B2GP-PLYP-D3(BJ)//ωB97X-D3(BJ) run on loss of neutral OH on electron ionization of gas-phase B(OH) to leave B⁺ and 2 free electrons (remark: not checked against measurements) finished: thermodynamic energy threshold E_thr at 0 K = 15.14 eV
ωB97M-V//ωB97X-D3(BJ) run on gas-phase dissociative ionization e⁻ + Pd(allyl)2 → Pd(allyl) + allyl⁺ + 2 e⁻ (remark: not checked against measurements) finished: thermodynamic energy threshold E_thr at 0 K = 10.88 eV
r²SCAN-D4//ωB97X-D3(BJ) run on gas-phase ion-pair formation e⁻ + MoCp2Me → MoCpMe⁺ + Cp⁻ + e⁻ (remark: not checked against measurements) finished: thermodynamic energy threshold E_thr at 0 K = 8.35 eV
ωB97M-V//ωB97X-D3(BJ) run on the gas-phase dissociative electron attachment e⁻ + ZnMe(tBu) → Zn(tBu)⁻ + CH3 (remark: not checked against measurements) finished: thermodynamic energy threshold E_thr at 0 K = 2.11 eV
CCSD(T)//ωB97X-D3(BJ) run on the gas-phase dissociative ionization e⁻ + Se(NMe2) → Se⁺ + NMe2 + 2 e⁻ (remark: not checked against measurements) finished: thermodynamic energy threshold E_thr at 0 K = 12.04 eV
CCSD(T)//ωB97X-D3(BJ) run on the gas-phase dissociative electron attachment e⁻ + MoS2 → MoS⁻ + S (remark: not checked against measurements; a large triples correction) finished: thermodynamic energy threshold E_thr at 0 K = 3.20 eV
B2GP-PLYP-D3(BJ)//ωB97X-D3(BJ) run on the gas-phase dissociative ionization e⁻ + ZrO → Zr + O⁺ + 2 e⁻ (remark: not checked against measurements; a ground state's spin is unsure; an atom's spin-orbit lowering may be too small) finished: thermodynamic energy threshold E_thr at 0 K = 21.49 eV
r²SCAN-D4//ωB97X-D3(BJ) run on electron-impact ion-pair formation from gas-phase MnBr2 giving MnBr⁺ and Br⁻ (remark: not checked against measurements) finished: thermodynamic energy threshold E_thr at 0 K = 8.42 eV